DFT results

DFT (r2SCAN) gives Rb3Ba7Ni5Ir5O30 [P3m1] (remark: the magnetic order is undecided) a net magnetization of 0.40 Bohr magnetons per atom.
DFT (r2SCAN) gives TiGe5 [P21/m] an E_form of -0.15 eV/atom.
DFT (r2SCAN) gives the (100) surface of samarium cobalt silicide SmCoSi₂ [Cmcm, no. 63] (non-spin-polarized) a specific surface energy of 1.74 J m⁻².
r²SCAN+rVV10 gives F2 Nb1 O4 V1 [P3, no. 143] a calculated density of 4.11 g/cm³, a ΔE vs. competing phases of 36 meV per atom and a cohesion energy of 5.98 eV/atom.
DFT (r2SCAN) predicts that B2 Be2 F1 K1 O6 Sr1 [P6₃/m, no. 176] has a bulk modulus K of 104 GPa.
r²SCAN+U predicts that Cu4Mn3FeIn8O20 [P-6m2] (remark: the magnetic order is undecided) has a net magnetization of 0.19 Bohr magnetons per atom.
DFT (r2SCAN) predicts that LaMnNi2 [R-3m] has a largest local moment of 3.62 μ_B, a magnetisation μ_0M of 0.00 T, a magnitude of the spin polarization at the Fermi level of 0.00 % and an energetic preference for ferromagnetism over the lowest-lying alternative ordering of -120 meV per magnetic atom.
PBEsol+DMFT at 600 K with a fixed double counting gives ZrMnFe intermetallic [Imma, no. 74] (double counting: fixed, kelvin: 600) a magnetic-ion contribution to the states at the poorer edge of the DMFT gap (0 if there is no gap or a wide band sets it) of 0.00 %.
DFT (r2SCAN) gives the barium manganese oxide Ba₂Mn₂O₅ [Ama2, no. 40] an E_form of -2.59 eV/atom.
DFT (r2SCAN) predicts that La₃Rh₂Pt intermetallic [R-3, no. 148] has a computed bandgap energy of 0.00 eV.
DFT (r2SCAN) gives ordered Mg₀.₅Zn₀.₅Te (110) [Pna2₁, no. 33] a specific surface energy of 0.29 J m⁻².
r²SCAN+rVV10 gives Bi2Ge2S5 [P21/m] a net magnetization of 0.00 Bohr magnetons per atom.